First-principles data

Within LAK on r²SCAN geometries, a Ga atom (neighbours O at 1.82, 1.86 and 1.91 Å; nearest metal Zn at 2.87 Å; 2.62 Å from the defect) with the most spin in its sphere at an O vacancy holding one H (charge 0; as H on metal; the missing O was bonded to 1 In, 1 Ga and 2 Zn; nearest metals Ga at 1.8 Å, Zn at 2.1 Å, In at 2.4 Å, Zn at 2.6 Å and Ga at 2.6 Å) in amorphous InGaZnO4 (cooled at 270 K/ps) (remark: not checked against measurements; a learned potential made the glass; the isotropic part lacks core polarization; this form is never the stable one in HSE06) is found to have an isotropic component of the ⁶⁹Ga hyperfine coupling tensor of 1145 MHz, a ⁶⁹Ga principal HFCC (smallest in magnitude) of 1080 MHz, an intermediate-magnitude principal component of the gallium-69 hyperfine interaction of 1082 MHz and a ⁶⁹Ga hyperfine coupling Azz (largest-magnitude principal value) of 1273 MHz.

interstitial O in amorphous In-Ga oxide (In:Ga = 1:5) (at a site where it rests at charge 0 as a peroxide ion, with O bonded to Ga at 1.95 Å, Ga at 1.98 Å, and O bonded to Ga at 1.92 Å, In at 2.58 Å) was studied in r2SCAN meta-GGA (remark: a learned potential made the glass; not checked against measurements, and a related check on crystals missed; a single hole may be bound too weakly; one site in one model), where its trap depth Ec − Et (0/-) equals 1.36 eV, its trap depth Ec − Et (-/2-) equals 1.38 eV, its trap level Et − Ev (0/-) equals 0.68 eV and its trap level Et − Ev (-/2-) equals 0.66 eV.

The reaction N-Hf(NMe2)3* + N2H4 → N-Hf(NMe2)2(NHNH2)* + HNMe2 (co-reactant's ligand exchange; following N-H* + Hf(NMe2)4 → N-Hf(NMe2)3* + HNMe2; the grafted Hf is bonded to one NH and one NH2 of the surface) on β-Si3N4(0001) substrate with reactive-site densities of 6.0 NH2/nm² and 6.0 NH/nm² (1.50 nm² cell) was studied in r²SCAN+rVV10 (remark: this method missed its lab check on barriers; a higher saddle may lie on the way), where its activation energy from the adsorbed state equals 1.15 eV, its ΔE‡ measured from the infinitely separated reactants equals 0.21 eV and its energy barrier of the reverse surface reaction, from adsorbed products equals 0.88 eV.

Within r2SCAN meta-GGA, a Ga atom (bonded to 4 O at 1.81 to 1.87 Å) in amorphous InGaZnO_x (In/Ga/Zn molar ratio 4/2/3) (defect-free, quenched sample 6) (remark: such values missed their lab check; a learned potential made the glass) is found to have a NQCC C_Q for Ga-71 of 12.5 MHz and a η (EFG) of 0.63.

Within LAK on r²SCAN geometries, antimony-doped 4H-SiC (P6_3mc) containing 1.0×10²¹ cm⁻³ of substitutional Sb_C (2.08% of that sublattice) (periodic array of neutral dopants, site beside 4 Si (hexagonal), at the undoped r2SCAN lattice, site symmetry 3m, no spin-orbit coupling) (remark: not checked against measurements; another form is close in energy, and other methods may prefer it) is found to have a mean energy of the Sb p level in the valence band (above the valence band edge) of -0.27 eV, a bottom of the Sb p level in the valence band (above the valence band edge) of -0.50 eV, a top of the Sb p level in the valence band (above the valence band edge) of -0.04 eV, a filling of the Sb p level in the valence band of 100 % and a share on Sb of the Sb p level in the valence band of 30 %.

Within a mean-field microkinetic model on RPBE//rev-vdW-DF2 (worse than guessing on published processes), thermal ALD of CoSi with CoCp(CO)2 as the cobalt precursor, followed by SiH4 and finally H2, on the Co/Si termination of CoSi(100) (doses: 10 Pa for 2 s then 100 Pa for 10 s then 100 Pa for 10 s, with 5 s purges) (remark: this model missed its lab check; growth from the precursor alone may be false; the model has no sink for the precursor's carbon, so any that stays limits growth; self-limited growth, off the film's composition) is found to have a net Co deposition per ALD cycle at 200 °C of 2.2 atoms/nm², a net Si deposition per ALD cycle at 200 °C of 4.4 atoms/nm², a net Co deposition per ALD cycle at 400 °C of 3.1 atoms/nm² and a net Si deposition per ALD cycle at 400 °C of 6.3 atoms/nm².

Within harmonic transition-state theory on r²SCAN+rVV10//rev-vdW-DF2, the reaction Ir(acac)3* → Ir(CH3C(O)CC(CH3)O)(acac)2* + H* on Ir(111) precovered with 23.6 B per nm² (1.61 nm² cell, acac: acetylacetonate) (remark: the same calculation in rev-vdW-DF2 missed its lab check on clean surfaces' barriers; the search may have missed a lower arrangement of the layer) is found to have a lg(k_fwd/s⁻¹) at 200 °C of -3.2, a lg(k_fwd/s⁻¹) at 300 °C of -0.4, a lg(k_fwd/s⁻¹) at 400 °C of 1.7 and a log10 γ at 300 °C, γ = reaction probability per gas-surface collision of -4.4.

Within PBE0-D3(BJ)//ωB97X-D3(BJ), the gas-phase dissociation AsCl2(NHMe) → AsCl2 + NHMe (remark: not checked against measurements) is found to have a D_0 of 2.68 eV.